First-principles data

reaction Co(Me-amd)2* → Co(Me-amd)* + Me-amd* on Co/Si-terminated CoSi(100), Me-amd: N,N'-dimethylacetamidinate
functional: rev-vdW-DF2
remark: this method puts whole depositions too far uphill
ΔE_rxn (species adsorbed separately): -0.21 eV

CoSi2(111) (bare, Si-Co-Si termination), C atom (bonded to 3 H and C) of intact adsorbed acetic acid, at a coverage of 0.91/nm²
functional: PBEsol ΔSCF on r2SCAN+rVV10 geometries
remark: not checked against measurements; at best metastable, as a reacted form is lower; the hole is probably overscreened in this small cell; a charge-transfer final state, so the main line may lie higher
C 1s core-electron binding energy shift (ΔCEBE) from C attached to 3 H and another C in an isolated AcOH molecule, with the adsorbate-free slab's work function added: -0.26 eV

clean Si(100)-p(2×2) with buckled dimers, C atom (bonded to 2 H, N and C) of intact adsorbed HNEtMe, at a coverage of 0.85/nm²
functional: PBEsol ΔSCF on r2SCAN+rVV10 geometries
remark: not checked against measurements
core-level C 1s binding-energy shift (relative to C bonded to 2 H, N and C in gaseous HNEtMe): 0.02 eV

polar o-ZrO2 with 12.5% of the cations replaced by Ce, coherently strained (111) film, +2% biaxial, disorder represented by one Zr28Ce4O64 quasirandom cell, single ferroelectric domain, 1-axis long, 3-axis parallel to the fluorite-referenced polarization
functional: DFT-LDA
remark: not checked against measurements
elastic stiffness constant C11: 323 GPa
elastic stiffness constant C22: 373 GPa
elastic stiffness constant C33: 370 GPa
elastic stiffness constant C23: 131 GPa
elastic stiffness constant C13: 110 GPa
elastic stiffness constant C12: 130 GPa

*TiI3 → *TiI2 + *I on Al3Ti(110) (Al-terminated)
functional: harmonic transition-state theory on rev-vdW-DF2
remark: this method missed its lab check on barriers
log10 of the forward rate constant in s⁻¹ at 200 °C: 8.6
log10 of the forward rate constant in s⁻¹ at 300 °C: 9.3
log10 of the forward rate constant in s⁻¹ at 400 °C: 9.7
log10(k_rev/s⁻¹) at 300 °C, per site at unit coverages: 10.6

initially clean anatase TiO2(101) after adsorption of 7.8 HBr/nm², 1.16 nm² supercell
functional: r2SCAN+rVV10
remark: a rebuilt layer, which a real surface needn't reach
⟨q_Bader⟩, added Br, CN_Ti = 1: -0.51 e
d(Br-Ti), mean for added Br bonded to 1 Ti: 2.460 angstrom

gaseous Te(SiMe3)2, name: bis(trimethylsilyl)tellurium
functional: r2SCAN-D4//ωB97X-D3(BJ)
remark: not checked against measurements; the ion is at best metastable
EA_adiab: -0.19 eV
vertical electron detachment energy of the anion: 1.42 eV

Si dangling bond with back-bonds to two Si and one Ge near the interface between the HfO2/SiO2 bilayer and Si0.5Ge0.5(001) pseudomorphic to Si, 0.6 Å into Si0.5Ge0.5 from interface 4, bottom Si0.5Ge0.5 (001) face / SiO2
functional: r²SCAN
remark: one site in one model; the same calculation in HSE06 failed its lab check on Si and SiC
ε(0/-1) − E_VBM, Si0.5Ge0.5: 0.09 eV

gas-phase dissociation MoO(OEt) → MoO + OEt
functional: ωB97M-V//ωB97X-D3(BJ)
remark: not checked against measurements; a structure keeps a stray imaginary mode
0 K bond dissociation energy: 4.45 eV

freestanding (110)-oriented nonpolar Pbcn ZrO2 thin film with a thickness of 2 cation layers, indices in the a, b, c = 5.0, 5.6, 5.2 Å setting, adsorbate-free, no symmetry breaking allowed
functional: r2SCAN+rVV10
remark: not checked against measurements; the Pbcn crystal isn't quite a minimum; keeps its phase only while its symmetry is held
ECoN in cation layer 1 from the surface (mean of both sides): 5.3

decomposition of surface-bound SiBrCH3 to surface-bound CH3 and SiBr on silicon-terminated TaSi2(10-12)
functional: harmonic transition-state theory on RPBE//rev-vdW-DF2
remark: a lower path, on which other bonds change too, may exist
log10 of the forward rate constant in s⁻¹ at 200 °C: -1.8
log10 of the forward rate constant in s⁻¹ at 300 °C: 0.7
log10 of the forward rate constant in s⁻¹ at 400 °C: 2.5
log10(k_rev/s⁻¹) at 300 °C, per site at unit coverages: -0.4

AlN (P63mc), wurtzite structure, in compression along [0001], other stresses relaxed
functional: r²SCAN
ΔV/V_0 at a compressive strain of 9%: -4.4 %
ΔV/V_0 at a compressive strain of 9.5%: -4.6 %
ΔV/V_0 at a compressive strain of 10%: -4.7 %